First-principles data

hexagonal SnIn (P-6m2, no. 187) / GGA-PBEsol (remark: doubtful) / density of states within about 0.4 eV of the Fermi energy 0.490 states/eV per atom